Calculated properties

crystal	space group	measured	method	result
SrCu(TeO3)2	C2/c, No. 15	-	r²SCAN+U	mean Bader charge (Sr) 1.70 e; mean Bader charge (Cu) 1.14 e; mean Bader charge (Te) 2.27 e; mean Bader charge (O) -1.23 e
Zr2PdIn	P4/mmm	-	DFT (r2SCAN)	mean interband ε2 from 800 to 2500 nm 35
MnNbO4	Pm	-	r²SCAN+U	electrons per atom (filled shells, Mn 3d) 4.9; band centre from the valence band top (filled shells, Mn 3d) -3.39 eV; electrons per atom (filled shells, Nb 4d) 2.5; band centre from the valence band top (filled shells, Nb 4d) -4.14 eV; electrons per atom (filled shells, O 2p) 4.9; band centre from the valence band top (filled shells, O 2p) -2.96 eV
stenonite (Sr2Al(CO3)F5)	-	refractive index = 1.527 (stenonite, monoclinic, at 589 nm, single value)	r²SCAN shifted to the HSE06 gap	refractive index at long wavelengths 1.51; electronic permittivity 2.29; refractive index at 589 nm 1.52; birefringence at long wavelengths 0.074; birefringence at 589 nm 0.077; Abbe number 88
Zr3PdPt2In2Al	Amm2	-	DFT (r2SCAN)	electrons per atom (filled shells, Zr 4d) 2.9; band centre from the Fermi level (filled shells, Zr 4d) -2.71 eV; electrons per atom (filled shells, Pd 4d) 9.2; band centre from the Fermi level (filled shells, Pd 4d) -4.18 eV; electrons per atom (filled shells, Pt 5d) 8.9; band centre from the Fermi level (filled shells, Pt 5d) -4.21 eV
CaMg2Sb2	P-3m1, No. 164	-	r²SCAN+rVV10	bulk modulus 45 GPa
RbMnVI6	C2, No. 5	-	r²SCAN+U+rVV10	mean spins with what they induce (Mn) 5 μB; mean spins with what they induce (V) 2 μB
Y4PtInGe4	C2/m	-	DFT (r2SCAN)	magnetic moment 0.04 μB per atom
Cd(NH3)2Cl2	C2/m	Cd(NH3)2Cl2 (Cmmm): formation enthalpy = -152 kcal/mol (298 K)	r²SCAN+rVV10	formation energy -0.74 eV per atom
MnCrO4	Cmcm, No. 63	-	r²SCAN+U shifted to the HSE06 gap	refractive index at long wavelengths 2.51; electronic permittivity 6.29; refractive index at 589 nm 2.95; birefringence at long wavelengths 0.175; birefringence at 589 nm 0.317; onset of direct absorption at 1 per μm 1.47 eV
Ba2Pt6GaSn	C2/m, No. 12	-	DFT (r2SCAN)	mean interband ε2 from 800 to 2500 nm 29
Ta2FePt6	C2/m	-	DFT (r2SCAN)	states at the Fermi level 0.42 per eV per atom